Calculated properties

PbSn2Si (P3m1, trigonal), at 4.5 GPa / HSE06 hybrid DFT / atomic volume 29.8 Å³ per atom
Zr3HfO2 (C2/m, monoclinic) / DFT (PBEsol) / atomic volume 15.3 Å³ per atom
Ge2Si (Fm-3m, cubic) / HSE06 hybrid DFT (remark: doubtful: it relaxed to a cell whose proportions differ from the given one's by over 8%) / atomic volume 19.4 Å³ per atom
AlGaIn2As4 (Pmm2, orthorhombic) / DFT (PBEsol) / atomic volume 25.4 Å³ per atom
ErSi2 (P6/mmm) / DFT-LDA (remark: not the ground state) / DOS within ~0.2 eV of EF 5.021 states/eV per atom / average Fermi velocity 0.450 10⁵ m/s / spin polarisation of the electronic states near the Fermi level -94.00 % / largest local spin magnetic moment μ_spin 2.332 μ_B
FeTi (R-3m) / PET-OMAD-S (machine-learned potential) / Voigt–Reuss–Hill shear modulus 88.77 GPa / polycrystalline Young's modulus (Hill) 229.7 GPa / elastic constant C11 341.5 GPa / elastic constant C12 107.7 GPa / elastic constant C44 73.76 GPa / Γ-point frequency of the computational cell's topmost phonon branch 276.7 cm⁻¹
HfTiVN3 (P3m1), +1.6% biaxial strain in the (0001) plane / r2SCAN meta-GGA / DOS within ~0.2 eV of EF 0.508 states/eV per atom / strain energy Es 6.680 meV atom⁻¹ / average of the two in-plane principal stresses (tension taken as positive) 6.661 GPa
Ni2Ti (Fd-3m, cubic) / PET-OMat-S (machine-learned potential) / atomic volume 12.5 Å³ per atom
PbSe (P3m1) / DFT-LDA / calculated lowest direct band-gap energy E_dir 1.315 eV [measured: PbSe (rocksalt, Fm-3m): smallest direct gap 0.29 eV (300 K)]
Cu2AgSbTe4 (I-42m, tetragonal), at 6 GPa / PET-OMat-S (machine-learned potential) / atomic volume 27.3 Å³ per atom
TaAg3SSe3 (R3m, rhombohedral), -1.5% biaxial strain in the (0001) plane / HSE06 hybrid DFT / calculated lowest direct band-gap energy E_dir 3.005 eV
Al2Mg2Se5 (P-3m1, trigonal) / DFT-LDA / calculated lowest direct band-gap energy E_dir 1.101 eV
Y2TiNiCu2Al3 (Amm2) / SevenNet-l3i5 (machine-learned potential) / min. optical phonon freq. at Γ (imag. as negative) 95.52 cm⁻¹
HfRh2Pt (P4/mmm), on the lattice of HfRh2Ni / DFT-LDA / DOS within ~0.2 eV of EF 0.525 states/eV per atom / average Fermi velocity 5.639 10⁵ m/s
TaAsO5 (P4/nmm), -2.4% uniaxial strain along [110] / DFT (PBEsol) / atomic volume 12.7 Å³ per atom
BiCs2Rb (Fm-3m, cubic) / r2SCAN meta-GGA / calculated lowest direct band-gap energy E_dir 0.906 eV
β-platinum dioxide, -4.5% uniaxial strain along [001], other dimensions held / r2SCAN meta-GGA (remark: without LO-TO splitting) / highest Γ-point phonon frequency 744 cm⁻¹ [measured: unstrained PtO2 (α, P-3m1): highest zone-centre phonon 560 cm⁻¹ (Eg, highest of Raman-active modes only, Raman scattering)]
HgCuAgSiTe4 (I-4, tetragonal) / PET-OMat-S (machine-learned potential) / Voigt–Reuss–Hill shear modulus 16.46 GPa / polycrystalline Young's modulus (Hill) 43.72 GPa / elastic constant C11 56.91 GPa / elastic constant C12 35.34 GPa / elastic constant C13 35.98 GPa / elastic constant C33 53.07 GPa
Sr4SbTe2Cl (I4/mmm), -1.2% biaxial strain in the (100) plane / r2SCAN meta-GGA / min. optical phonon freq. at Γ (imag. as negative) 38.18 cm⁻¹ / ε∞ (isotropic average) 5.624 / n∞ (orientational average) 2.371
IrAgCu6 (P4/mmm) / DFT (PBEsol) / ΔEf 0.10 eV/atom
Pb2HfO6 (P-31m, trigonal) / DFT (PBEsol) (remark: doubtful) / εs 22.8
calcium stannate (Imma, orthorhombic) / DFT (PBEsol) / energy difference ΔE with respect to the R-3 phase 29.57 meV atom⁻¹
ZrSi3C4 (P-4m2, tetragonal) / r2SCAN meta-GGA (remark: without LO-TO splitting) / highest Γ-point phonon frequency 851 cm⁻¹
Al2In2NP3 (Pmm2, orthorhombic), -1.5% uniaxial strain along [010] / DFT (PBEsol) / min. optical phonon freq. at Γ (imag. as negative) 64.31 cm⁻¹